Simulation summary

When a neutral Se-site vacancy (site 2 of 8) in trigonal ordered Ta0.25Nb0.75Se2 in P3m1 (cell size N_atoms = 36) is calculated with PBE+D3(BJ) (remark: doubtful), the electronic density of states near the Fermi level (within about 0.4 eV) is 0.665 states/eV per atom.